{"compound": "CaYIr6B4", "space_group": "Pmmm, No. 47", "method": "r²SCAN", "resistivity times mean free path along worst axis [×10⁻¹⁶ Ω m²]": 25.5, "spin polarisation of current [%]": 9}